formula; system; theory; remark; out-of-plane IR intensity per cell [km/mol]
amorphous InGaZnO4 with 6.9 OH/nm²; "band of the rock of CH3 bonded to C (mixed with the twist of CH2 bonded to C and Zn; the lower in wavenumber of 2 such; 2 modes per cell) at the reacting site before the step O-H* + O-ZnEt* → (O)2Zn* + C2H6 (earlier: ZnEt2 binds at O-H and loses Et as C2H6), 1.2 nm² cell"; rev-vdW-DF2; "not checked against measurements; one small patch, and a learned potential made the glass"; 0.9